First-principles data

FeNiPBr, freestanding sheet; DFT (PBEsol) (remark: doubtful); work function φ: 4.8 eV
CrSe2 (chromium diselenide), freestanding sheet; DFT (PBE) (remark: not the ground state); work function φ: 5.5 eV
TaSe2 (tantalum diselenide), freestanding sheet; DFT (PBEsol); work function φ: 5.4 eV
LaCBr, freestanding sheet; r2SCAN meta-GGA; work function φ: 4.7 eV
ReMoSe4, freestanding sheet, +1.6% uniaxial strain in its plane, at right angles to a shortest lattice vector, other dimensions held; DFT (PBE); work function φ: 4.4 eV
FeI2 (ferrous iodide), freestanding sheet, +1% biaxial strain in its plane; DFT (PBEsol) (remark: not the ground state); work function φ: 4.9 eV
NbSe2, sheet; DFT (PBEsol); work function φ: 5.6 eV
NbSSe, freestanding sheet; DFT (PBE) (remark: doubtful); work function φ: 5.6 eV
Hf2S2SeTe, freestanding sheet; DFT (PBE) (remark: doubtful); work function φ: 4.9 eV
PbGeCTe, freestanding sheet, +1% biaxial strain in its plane; rSCAN (remark: doubtful); work function φ: 3.4 eV
NbO2 (niobium dioxide), freestanding sheet; DFT (PBE); work function φ: 7.4 eV
SnMoSSe3, freestanding sheet; DFT (PBEsol) (remark: doubtful); work function φ: 5.2 eV
Sn3CuO4, freestanding sheet, +6% uniaxial strain in its plane, at right angles to a shortest lattice vector; PBEsol+D3 (remark: doubtful); work function φ: 4.7 eV
SnTaS4, freestanding sheet, -0.75% uniaxial strain in its plane, at right angles to a shortest lattice vector; DFT-LDA; work function φ: 5.7 eV
MnFeP2Se6, sheet; HSE06 hybrid DFT (remark: doubtful: this k-mesh is coarse for a metal); work function φ: 5.0 eV
TiTe2 (titanium ditelluride), freestanding sheet; AM05 (remark: doubtful); work function φ: 4.8 eV